DFT (r2SCAN) run on monoclinic NbTi3O8 (Cm), F atom occupying an O lattice site (site 3 of 8), 1 out of 24 finished: mean density of states in a window of roughly ±0.4 eV centred on E_F = 0.594 states/eV per atom
DFT (PBEsol) run on cubic Ba2MgRuO6 (Fm-3m), Zn atom occupying a Mg lattice site, 1 out of 4 (remark: not the ground state) finished: mean density of states in a window of roughly ±0.4 eV centred on E_F = 0.418 states/eV per atom, near-E_F spin polarization = 53.59 %, net spin magnetisation per cell = 7.647 μ_B, max. atomic spin moment m_s = 0.993 μ_B
r2SCAN+D3(BJ) run on orthorhombic MoW2ZrS6Te2 (Imm2) finished: mean density of states in a window of roughly ±0.4 eV centred on E_F = 0.404 states/eV per atom, enthalpy of mixing ΔH_mix from the Imm2 end members W3ZrS6Te2 and Mo3ZrS6Te2 = 12.73 meV per atom
DFT (PBEsol) run on tetragonal SrRuSi3 (I4mm), neutral Si-on-Ru antisite, 25-atom supercell finished: mean density of states in a window of roughly ±0.4 eV centred on E_F = 0.388 states/eV per atom
v2-sregTM run on cubic V6GeSb (Pm-3) finished: mean density of states in a window of roughly ±0.4 eV centred on E_F = 1.134 states/eV per atom
DFT (r2SCAN) run on rhombohedral Ca2Pd3Zn (R-3m), neutral Pd-on-Zn antisite, 24-atom supercell finished: mean density of states in a window of roughly ±0.4 eV centred on E_F = 0.335 states/eV per atom
BEEF-vdW run on NbW3S6Se2 (Imm2) (remark: doubtful) finished: mean density of states in a window of roughly ±0.4 eV centred on E_F = 0.283 states/eV per atom
r2SCAN+SOC run on Sc10Sn3Sb3 (P-62m), neutral Sc-on-Sn antisite, 32-atom cell finished: mean density of states in a window of roughly ±0.4 eV centred on E_F = 0.894 states/eV per atom
DFT (LDA) run on tetragonal Hf2Pt9Sb (P4/mmm), Zr atom occupying a Hf lattice site, 1 out of 4 finished: mean density of states in a window of roughly ±0.4 eV centred on E_F = 0.409 states/eV per atom
SCAN+rVV10 run on rhombohedral PuAl3 (R-3m), In atom occupying an Al lattice site (site 1 of 2), doped with 11.1% indium (remark: not the ground state) finished: mean density of states in a window of roughly ±0.4 eV centred on E_F = 1.689 states/eV per atom, near-E_F spin polarization = 76.12 %, net spin magnetisation per cell = 17.08 μ_B, max. atomic spin moment m_s = 5.382 μ_B
hybrid DFT (HSE06) run on cubic RhPtSi (F-43m), Al atom occupying a Pt lattice site, 1 out of 8 finished: mean density of states in a window of roughly ±0.4 eV centred on E_F = 0.192 states/eV per atom
hybrid DFT (HSE06) run on La3Pt3InGaSn (Pm) finished: mean density of states in a window of roughly ±0.4 eV centred on E_F = 0.486 states/eV per atom
HSE03 run on delafossite PtCoO2, Ag atom occupying a Pt lattice site, 1 out of 7 (remark: doubtful: the average over energy may be far from the value at the Fermi level itself, and can even change the other way) finished: mean density of states in a window of roughly ±0.4 eV centred on E_F = 0.066 states/eV per atom
DFT (r2SCAN) run on cubic TiTaCr4 (F-43m) finished: mean density of states in a window of roughly ±0.4 eV centred on E_F = 0.662 states/eV per atom
vdW-DF2 run on tetragonal V4Ru3Co (P4/mmm) finished: mean density of states in a window of roughly ±0.4 eV centred on E_F = 1.547 states/eV per atom, near-E_F spin polarization = 0.07 %, max. atomic spin moment m_s = 1.157 μ_B
DFT (LDA) run on ScCo4Sn2Ge4 (I-42m) finished: mean density of states in a window of roughly ±0.4 eV centred on E_F = 0.538 states/eV per atom